Computed values

* amorphous phase of In-Ga-Zn-O with 2:1:1 cation stoichiometry, O atom (neighbours In at 2.11 Å (which has 4 O), In at 2.16 Å (5 O), In at 2.25 Å (6 O), In at 2.33 Å (6 O); 2.88 Å from the defect) at interstitial H (charge 0; as H on metal; nearest metals In at 1.9 Å, Ga at 2.5 Å, In at 3.0 Å, Zn at 3.2 Å and In at 3.3 Å): HSE06 on r2SCAN geometries (remark: a learned potential made the glass; the structure isn't a minimum in HSE06; this form is never the stable one in HSE06) isotropic ¹⁷O hyperfine coupling -8.0 MHz, principal ¹⁷O hyperfine value (smallest in size) 8.2 MHz, principal ¹⁷O hyperfine value (middle in size) 8.5 MHz, principal ¹⁷O hyperfine value (largest in size) -40.6 MHz
* a-InGaZnO4 at a low density of 5.53 g/cm³, O atom (neighbours Ga at 1.85 Å (which has 4 O), In at 2.08 Å (5 O), In at 2.19 Å (4 O); 3.0 Å from the defect) at an O vacancy holding one H (charge 0; as H on metal; the missing O was bonded to 2 In and 1 Ga; nearest metals In at 1.9 Å, Ga at 2.0 Å, In at 2.2 Å, Zn at 3.9 Å and Zn at 3.9 Å): r2SCAN meta-GGA (remark: not checked against measurements; a learned potential made the glass; this form is never the stable one in HSE06) isotropic ¹⁷O hyperfine coupling -65.8 MHz, principal ¹⁷O hyperfine value (smallest in size) -56.2 MHz, principal ¹⁷O hyperfine value (middle in size) -56.3 MHz, principal ¹⁷O hyperfine value (largest in size) -85.0 MHz